Task: estimate the r2SCAN+D3(BJ) result for Lu3ScC2Cl4 (Pm, monoclinic).
Answer: average nearest-neighbor distance around Lu (CN = 6) 2.548 Å and average nearest-neighbor distance around Sc (CN = 6) 2.500 Å

Task: estimate the r²SCAN result for YLuZrP3 (Cmcm, orthorhombic).
Answer: average nearest-neighbor distance around Lu (CN = 6) 2.743 Å